MnRh5Ir2 (I4/mmm) by DFT-r2SCAN → Mn-3d N(E_F) per eV per Mn atom 0.47, Rh-4d N(E_F) per eV per Rh atom 0.88, Ir-5d N(E_F) per eV per Ir atom 0.96
ordered Hf₀.₅Zr₀.₅Pd (Amm2, No. 38) by DFT-r2SCAN → EFG V_zz (Hf) 3.36 ×10²¹ V/m², η_Q(Hf) 0.79, modulus of the hafnium nuclear quadrupole coupling e²Qq/h 274 MHz, position of the highest-frequency peak in the hafnium NQR spectrum 54.7 MHz, EFG V_zz (Zr) 2.27 ×10²¹ V/m², η_Q(Zr) 0.48